Computed values

With rev-vdW-DF2, we obtain for the band of the antisymmetric N-C stretch of CH3 bonded to N (mixed with the rock of CH3 bonded to N; one mode per cell) at the reacting site before the step O-H* + O-SiMe2(NMe2)* → (O)2SiMe2* + HNMe2 (earlier: SiMe2(NMe2)2 binds at O-H and loses NMe2 as HNMe2) on InGaZnO4 (amorphous, surface OH: 6.9 nm⁻²) (cell area 1.2 nm²) (remark: one small patch, and a learned potential made the glass) a mean internuclear distance r of the bonds taking part in the stretch of 1.472 Å.
With r2SCAN, we obtain for an O atom (bonded to 1 Ga and 4 Zn; 2.72 Å from the defect) at an O vacancy holding one H (charge +1; as H on metal; the missing O was bonded to 1 In, 1 Ga and 2 Zn; nearest metals Zn at 1.8 Å, Zn at 1.9 Å, In at 2.2 Å, Ga at 2.3 Å and Zn at 3.4 Å) in amorphous In-Ga-Zn oxide (In:Ga:Zn = 2:1:3) (remark: not checked against measurements; a learned potential made the glass; without the cell's charged background, about 0.2 eV higher per unit of positive charge; with the core hole its sign may differ) a ΔE_B(O 1s, initial state) with respect to the pristine-film O average of -0.01 eV and an initial-state O 1s core-level binding energy shift relative to the same atom in the defect-free structure of 0.13 eV.
With r2SCAN+rVV10, we obtain for the reaction GeCl3* + H* → GeCl2* + HCl(g) (elimination from an adsorbed fragment; the group's Cl leaves with the other site's H) at two bonded surface atoms (Si-GeCl3 and Si-H) on Si(110) (rest of the surface covered with H) (1.25 nm² supercell) (remark: not checked against measurements; the saddle may be that of another motion) a barrier height ΔE‡ of 2.48 eV and a transition-state energy relative to the adsorbed products of 0.45 eV.
With DD-PBE0, we obtain for one Cl atom replacing one O atom in amorphous In-Ga oxide (In:Ga atomic ratio 1:5) (O site, d(Ga–O) = 1.83, 1.95, 1.95 Å in the defect-free cell, E_F = E_CBM, chemical potentials from ½Cl2 and ½O2) (remark: a learned potential made the glass; not checked against measurements; one site in one model; includes a lasting rearrangement of the glass) a formation energy in charge state +1 of 2.48 eV.
With rev-vdW-DF2 with HSE06 band edges, we obtain for a Be-for-Al substitution (BeAl) in ordered AlSb0.125As0.875 in F-43m, #216 (site 16e of an ordered alloy, neighbours 3×As and 1×Sb, ⟨d⟩ = 2.49 Å, all Δμ = 0 (elemental references)) (remark: not checked against measurements) an E_form (E_F at midgap) of 0.68 eV and a most stable charge state with the Fermi level at midgap of -1 e.
Calculations on dissolved Sb in Al in Fm-3m with optB86b-vdW on r2SCAN geometries (remark: the same calculation in r2SCAN missed its lab check on differences between solutes) yield an activation energy for vacancy-mediated diffusion at equilibrium, referenced to the most stable site of 0.77 eV.
With rev-vdW-DF2, we obtain for SiH2I2* dissociation to SiH2I* and I* on the Co/Si-terminated CoSi(100) surface at a preadsorbed CH2CHCH2 coverage of 3.4 nm⁻² (surface cell area 1.17 nm²) (remark: the barrier may be too high, as the path starts above the reactants' lowest state; the layer rearranges into a higher form than its reference, and a lower one may exist) a d(Si–I) at the transition state for the bond being cleaved of 3.27 Å, an abs(ν_imag) at the TS, rigid slab of 46 1/cm, a Bader charge on the adsorbate in the transition state (net) of -0.30 e and a ZPE correction to the forward barrier of 0.00 eV.
Calculations on Ir at a Σ = 19 (116)[1-10] symmetric tilt GB in body-centred cubic Mo (optimal segregation site, A = 0.61 nm² per solute atom) with r2SCAN yield a shortest Ir-Mo distance from the solute of 2.44 Å, a Bader charge on the Ir solute atom of -1.27 e and a Voronoi volume of the Ir solute of 16.0 Å³.